| formula | symmetry | theory | Re εr at 633 nm wavelength | dielectric loss factor ε″ at 633 nm wavelength |
|---|---|---|---|---|
| tetragonal LaRhIrGa2 | P4/nmm, No. 129 | DFT-r2SCAN | 2.9 | 20 |